compound, symmetry, functional, formation energy [eV per atom]
SbScSe3, P21/m, r2SCAN+rVV10, -1.09
SrY2Se4, Pnma, r2SCAN, -2.27
AuInSc, P-62m, r2SCAN, -0.74
Cs3Cu4EuO32S8, P1, r2SCAN+U, -1.57